Simulation summary

gaseous Ti(OtBu)3, name: tris(tert-butoxo)titanium
functional: ωB97M-V without VV10//ωB97X-D3(BJ)
permanent electric dipole moment: 1.19 D